Simulation summary

Crystal; Space group; Method; Colour parameter L*; CIE 1976 a* coordinate; Color parameter b*; Chroma in the CIE L*a*b* colour space
rhombohedral Zr₂BiS; R3m; DFT (r2SCAN); 79; -1; 5; 5
Ba4Pd2Pt; I-42d; DFT (r2SCAN); 65; 9; -9; 12
monoclinic Y₄PtTe₂Se; P2/m; r²SCAN+rVV10; 58; 0.00; -2; 2
tetragonal Ba₄PtGa₄; P4₂/nmc; DFT (r2SCAN); 78; -2; 0.00; 2
Y3MgAl8; P3m1; DFT (r2SCAN); 83; -2; 0.00; 2
Cs2CoBr4Cl2; Immm; r²SCAN+U+rVV10; 35; 0.00; -23; 23
Ca2Rh3CuSb4; P-4m2; DFT (r2SCAN); 72; 3; 16; 17
Ba3Al2Ge4; C2/m; DFT (r2SCAN); 75; -1; -1; 1
monoclinic Ag₂Au₂In; C2/m; DFT (r2SCAN); 89; 0.00; 5; 5
LaAuGe; P-6m2; DFT (r2SCAN); 70; -4; 2; 4
Ta2WAu; Cmmm; DFT (r2SCAN); 81; -1; 5; 5
rhombohedral Ca₃LaIn₄; R3̄m; DFT (r2SCAN); 83; 0.00; 0.00; 1